Formula & Space group & Case & Method & Remark & Result \\
\hline
BaHfV$_{2}$O$_{8}$ & P$\bar{3}$m1 & - & DFT (r2SCAN) & - & lattice constant a 5.614 Å; c 7.292 Å \\
ScNbCo$_{2}$ & P4/mmm & (110) surface, film thickness 8.6 Å & DFT (r2SCAN) & - & total magnetic moment per atom 0.29 μB per atom \\
Ru$_{2}$Si & C2/m & (001) surface, film thickness 10.8 Å & DFT (PBEsol) & - & theoretical electronic band gap 0.00 eV \\
Cs$_{2}$PbF$_{6}$ & P$\bar{3}$m1 & (10$\bar{1}$0) surface, film thickness 11.1 Å & PET-MAD-S 1.6 (machine-learned potential) & - & specific surface energy 0.22 J/m² \\
K5CuSb2 & R-3m & (10-10) surface, 5.1 Å film & DFT (PBEsol) & - & average nearest-neighbour interatomic distance 2.984 Å; film thickness t from the outermost nuclear positions 5.166 Å; minimum interatomic distance 2.427 Å \\
Ni$_{2}$ZrGe$_{2}$ & I4/mmm & (100) surface, film thickness 3.8 Å & DFT (PBEsol) & - & E$_{vac}$ − E$_{F}$ 4.46 eV \\
Ga$_{4}$Al$_{4}$TeSe$_{7}$ & P3m1 & neutral selenium vacancy defect (site 7 of 7), calculated in a cell of 48 atoms & DFT (LDA) & - & theoretical widest band gap in the vicinity of the Fermi level 0.326 eV; theoretical occupied-unoccupied gap 0.326 eV \\
RuIrO$_{4}$ & I4$_{1}$md & neutral interstitial hydrogen, calculated in a cell of 24 atoms & DFT (PBEsol) & - & N(E) within ~0.4 eV of E$_{F}$ 0.456 states/eV per atom \\
MgGa$_{12}$ & Im$\bar{3}$ & - & HISS & - & N(E) within ~0.4 eV of E$_{F}$ 0.316 states/eV per atom \\
Cs$_{2}$Fe$_{4}$SbP$_{3}$ & Amm2 & - & hybrid DFT (HSE06) & doubtful: it includes the strain energy of another functional's geometry & mixing energy relative to CsFe$_{2}$P$_{2}$ and CsFe$_{2}$Sb$_{2}$ in the I4/mmm structure 175.0 meV/atom \\
Rb3MnH5 & I4/mcm & Co substituting for Mn, 1 in 4 & DFT (PBEsol) & not the ground state & total spin moment m$_{s}$ of the cell 18 Bohr magnetons; maximum spin magnetic moment on a single atom 3.450 Bohr magnetons \\
RbCl2F & Cm & - & GAM & - & average electron effective mass 1.11 mₑ \\
SrCu$_{3}$ & P6$_{3}$/mmc & - & PET-MAD-S 1.6 (machine-learned potential) & - & bulk modulus B$_{0}$ 60 GPa \\
BaRh$_{2}$Zn$_{2}$ & I4/mmm & (100) surface, film thickness 11.2 Å & hybrid DFT (HSE06) & - & E$_{vac}$ − E$_{F}$ 3.47 eV \\
La$_{4}$CoTe$_{2}$ & I4/mmm & - & WC & doubtful: it includes the strain energy of another functional's geometry & formation energy from the elements -0.85 eV atom⁻¹ \\
Ba3Ti4O9 & R-3m & Cs substituting for Ba (12-fold site), 1 in 6 & optB88-vdW & - & N(E) within ~0.4 eV of E$_{F}$ 0.413 states/eV per atom; DOS spin polarization near E$_{F}$ 29.47 %; total spin moment m$_{s}$ of the cell 6.431 Bohr magnetons; maximum spin magnetic moment on a single atom 0.704 Bohr magnetons \\